When the initial uptake of tetrakis(dimethylamido)hafnium after the inhibitor chlorotrimethylsilane (100 Pa; a layer with a one-molecule gap in each cell wherever it stays) on bare W(110) versus amorphous Si3N4 with 4.3 NH2 and 4.3 NH per nm² (under 10 Pa of precursor) is calculated with transition-state theory on optB88-vdW//r²SCAN+rVV10 (no better than guessing on published processes) (remark: r2SCAN+rVV10 missed its lab check on sticking probabilities; first steps on ideal surfaces, not a film's selectivity; one patch of a glass that a learned potential made; the slab has a lower form; this approach missed its lab check on selectivity; uptake on W(110) may be too high), the log10 of the uptake rate on W(110) over that on Si3N4 (150 °C) is 0.3, the log10 of the uptake rate on W(110) over that on Si3N4 (250 °C) is 1.9 and the log10 of the uptake rate on W(110) over that on Si3N4 (350 °C) is 3.3.